DFT results

Formula & Symmetry & Theory & Result \\
\hline
SrRh2P2 & P3221 & r²SCAN shifted to the HSE06 gap & ordinary-ray index of refraction at a wavelength of 589 nm 3.87; refractive index n_c at 589 nm 2.72 \\
F6InNa3 & R-3 & r²SCAN shifted to the HSE06 gap & ordinary-ray index of refraction at a wavelength of 589 nm 1.37; refractive index n_c at 589 nm 1.39 \\
Ce3AgGeS7 & P63 & r²SCAN shifted to the HSE06 gap & ordinary-ray index of refraction at a wavelength of 589 nm 2.49; refractive index n_c at 589 nm 2.48 \\
Ag2Mo3O16Te3 & C2 & r²SCAN shifted to the HSE06 gap & real part of the refractive index for E ∥ b at 589 nm 2.25; principal refractive index at 589 nm (63° from a) 2.29; refractive index at 25° from [001] at a wavelength of 589 nm 2.36 \\
FeO12P3Ti2 & R-3c & r²SCAN+U shifted to the HSE06 gap & ordinary-ray index of refraction at a wavelength of 589 nm 1.87; refractive index n_c at 589 nm 1.55 \\
CdF2·2H2O & C2/m & r²SCAN+rVV10 shifted to the HSE06 gap & refractive index at 37° from [001] at a wavelength of 589 nm 1.47; real part of the refractive index for E ∥ b at 589 nm 1.51; principal refractive index at 589 nm (49° from a) 1.52 \\
FeK2Np3O12 & C2/m & r²SCAN shifted to the HSE06 gap & real part of the refractive index for E ∥ b at 589 nm 2.13; refractive index at 589 nm nearly normal to the ab plane 2.14; principal refractive index at 589 nm (5° from a) 2.16 \\
CrO9Sr3Ti2 & C2/m & r²SCAN+U shifted to the HSE06 gap & principal refractive index at 589 nm (34° from a) 2.26; refractive index at 35° from [001] at a wavelength of 589 nm 2.43; real part of the refractive index for E ∥ b at 589 nm 2.46 \\
BBaBiS4 & P21/m & r²SCAN shifted to the HSE06 gap+SOC & refractive index at 589 nm nearly normal to the ab plane 3.13; real part of the refractive index for E ∥ b at 589 nm 3.34; principal refractive index at 589 nm (3° from a) 3.35 \\
GePb4S5 & I4 & r²SCAN+rVV10 shifted to the HSE06 gap & ordinary-ray index of refraction at a wavelength of 589 nm 4.77; refractive index n_c at 589 nm 4.33 \\
layered double perovskite Cl12Cs4CuSb2 & - & r²SCAN+rVV10 shifted to the HSE06 gap & real part of the refractive index for E ∥ b at 589 nm 0.70; a-axis refractive index at 589 nm 1.89; RI (λ = 589 nm, ⊥ ab plane) 2.44 \\
Cs2LaNdSe4 & P2/m & r²SCAN+rVV10 shifted to the HSE06 gap & RI (λ = 589 nm, ⊥ ab plane) 2.33; a-axis refractive index at 589 nm 2.46; real part of the refractive index for E ∥ b at 589 nm 2.46 \\